| Crystal | System | Functional | Remark | Integrated spin density summed over all Ir sites [electrons] | Integrated spin density summed over all O sites [electrons] | Integrated spin density summed over all Zn sites [electrons] |
|---|---|---|---|---|---|---|
| zincite (zinc oxide) | substitutional Ir impurity at the Zn site (IrZn), q = +2, S = 1/2, approximate Cs symmetry | r²SCAN on HSE06 geometries | sensitive to the k-mesh | 0.60 | 0.36 | 0.05 |